DFT results

r²SCAN gives CuHgBrI (#156) a DOS within ~0.2 eV of E_F of 0.945 states/eV per atom and an average Fermi velocity of 1.982 10⁵ m/s.
rev-vdW-DF2 predicts that GeBi2Te4 (#160) (20% unlike-species pairs, R3m ordering) has a ΔE relative to the R-3m ordered structure (40% unlike pairs) of 12.02 meV per atom.
r2SCAN+D3(BJ) predicts that C5H8Te3 (#15) (pressurized to 4 GPa) has a directional harmonic mean hole mass ⟨1/m_h*⟩⁻¹ of 0.531 m₀.
HSE06 gives PbAg2S3 (#36) a theoretical E_g^dir of 0.258 eV.